First-principles data

MACE-MPA-0+D3(BJ) (machine-learned potential) predicts that a (010)-oriented surface of orthorhombic YSc$_2$N$_3$ (Immm) (6.9 Å thick) has a surface energy σ of 1.68 J m⁻².
SCAN gives a (11$\bar{2}$0)-oriented surface of rhombohedral MgPbO$_3$ (R3c) (10.8 Å thick) (remark: doubtful: it includes the strain energy of another functional's geometry) a surface energy σ of 1.39 J m⁻².